Calculated properties

Task: estimate the rev-vdW-DF2 result for BH2* on N(CH3)2-precovered Mo(110), 2.7 N(CH3)2 nm⁻² (1.12 nm² cell).
Answer: closest B(ads)–Mo(surf) contact 2.15 Å, closest H(ads)–Mo(surf) contact 2.09 Å and d(B–H) in the adsorbate 1.25 Å